First-principles data

[r2SCAN+U] orthorhombic perovskite NaFeF3: modulus of rigidity (G) = 25 GPa, elastic modulus (E) = 68 GPa
[r2SCAN+rVV10] Cu2Ga2Te3Se (C2): modulus of rigidity (G) = 29 GPa, elastic modulus (E) = 75 GPa
[r2SCAN+rVV10] CrB-type ScGa: modulus of rigidity (G) = 52 GPa, elastic modulus (E) = 130 GPa
[r2SCAN+rVV10] ScGeTe3 (P21/m): modulus of rigidity (G) = 10 GPa, elastic modulus (E) = 27 GPa
[r²SCAN] LuAg4 (I4/m): modulus of rigidity (G) = 34 GPa, elastic modulus (E) = 91 GPa
[r²SCAN] HfTi2 (P6/mmm): modulus of rigidity (G) = 65 GPa, elastic modulus (E) = 161 GPa
[r2SCAN+rVV10] BeCdGe2P4 (I-4): modulus of rigidity (G) = 51 GPa, elastic modulus (E) = 128 GPa
[r2SCAN+rVV10] TiCuGa2 (P4/mmm): modulus of rigidity (G) = 78 GPa, elastic modulus (E) = 196 GPa
[r2SCAN+rVV10] Ti5Pd (P4/mmm): modulus of rigidity (G) = 32 GPa, elastic modulus (E) = 88 GPa
[r²SCAN] Ag8Hg3RhSn4Se16 (Cm): modulus of rigidity (G) = 13 GPa, elastic modulus (E) = 35 GPa
[r²SCAN] Ni3Ga (Pm-3m): modulus of rigidity (G) = 91 GPa, elastic modulus (E) = 237 GPa
[r²SCAN] La4Mg3In (R-3m): modulus of rigidity (G) = 21 GPa, elastic modulus (E) = 53 GPa